Simulation summary

compound  system  theory  remark  atomic spin population (Voronoi partitioning) [electrons]
Si  substitutional Re atom (Re_Si), charge +1, spin 1, about Td symmetry, nucleus: Si with 4 Si at 2.35 to 2.36 Å, 4.54 Å from the atom with the most spin, mean of 12 alike  HSE06  a mean over unlike nuclei or directions  0.001